Ru(0001)-(2×2) with 0.25 ML of O in hcp sites, surface Ru atom (bonded to 9 Ru, and to O of the adsorbate; 1.2 Å below the adsorbate-free surface's top heavy atom) beside intact adsorbed H2O, adsorbate coverage of 0.99 per nm² by r2SCAN ΔSCF on r2SCAN+rVV10 geometries → Ru 3d5/2 binding energy (referenced to the Fermi level, calibrated to one measured line) 279.70 eV, E_B(Ru 3d5/2) − E_B(substrate Ru 3d5/2) -0.30 eV, Ru 3d5/2 CLS in the initial-state approximation, relative to the substrate peak -0.27 eV, screening component of the substrate-referenced ruthenium 3d5/2 binding-energy shift -0.03 eV